Computed values

formula & symmetry & system & functional & remark & hole transport effective mass m*$_σ$ from HSE06 bands [m_e] \\
\hline
3C-silicon carbide & - & - & a thermal average over PBEsol's bands (fitted to HSE06's, with spin-orbit coupling) & not converged & 0.737 \\
ordered In$_{0.5}$Al$_{0.5}$As & #160 & carriers: holes & a thermal average over PBEsol's bands (fitted to HSE06's, with spin-orbit coupling) & - & 0.358 \\
LiTaIrIn & #216 & carriers: holes & a thermal average over PBEsol's bands (fitted to HSE06's, with spin-orbit coupling) & - & 0.745 \\
aluminum vanadate & #74 & carriers: holes & a thermal average over PBEsol's bands (fitted to HSE06's) & - & 1.587 \\